Calculated properties

* CaO2 (I4/mmm): HSE06 hybrid DFT calculated Eg 5.07 eV
* CoAuInSb (Pmn2₁): DFT (PBEsol) density of states N(E) averaged over approximately EF ± 0.4 eV 0.598 states/eV per atom
* ordered VSnS₁.₅Se₂.₅ (P3m1), spins ferromagnetic: DFT-LDA total magnetic moment per atom 0.18 μB/atom
* BaSr2Lu2O6 (I4/mmm): MACE-MPA-0+D3(BJ) (machine-learned potential) formation energy -3.26 eV per atom